DFT results

formula  symmetry  theory  modulus of elasticity in shear [GPa]  Young's modulus [GPa]  Poisson's ratio  ρ_calc [g/cc]  bulk modulus [GPa]  elastic anisotropy (universal index)
DyCo2Si2  I4/mmm  r2SCAN meta-GGA  110  268  0.22  7.78  160  0.20